First-principles data

formula, method, remark, result
amorphous Si76La24 oxynitride with 18% N, r²SCAN+rVV10, a learned potential made the glass; this method failed its lab check; its conductivities tend to be low, thermal conductivity at 100 K from Allen-Feldman theory 0.361 W m-1 K-1; thermal conductivity at 150 K from Allen-Feldman theory 0.502 W m-1 K-1; thermal conductivity at 200 K from Allen-Feldman theory 0.603 W m-1 K-1; thermal conductivity at 250 K from Allen-Feldman theory 0.678 W m-1 K-1; thermal conductivity at 400 K from Allen-Feldman theory 0.812 W m-1 K-1; thermal conductivity at 500 K from Allen-Feldman theory 0.860 W m-1 K-1
"amorphous aluminum zirconium titanium hafnium oxide (Zr/(Al+Zr+Ti+Hf) = 0.16, Ti/(Al+Zr+Ti+Hf) = 0.1, Hf/(Al+Zr+Ti+Hf) = 0.05)", r²SCAN+rVV10, a learned potential made the glass, mass density 4.134 g/cm3; modulus of elasticity in tension 158.034 GPa; mean cation coordination number 5.106; mean bond length 1.911 Å; formation energy per atom -3.334 eV per atom
"amorphous tantalum aluminum hafnium oxide (Al/(Ta+Al+Hf) = 0.3, Hf/(Ta+Al+Hf) = 0.15)", r²SCAN with HSE06's shift, a learned potential made the glass, calculated Tauc bandgap E_g 4.775 eV; index of refraction at 633 nm 2.032
"amorphous SiCaON (31.4 at.% Si, 8.3 at.% Ca, 38.6 at.% O and 21.7 at.% N)", r²SCAN+rVV10, a learned potential made the glass, mass density 2.76 g/cm3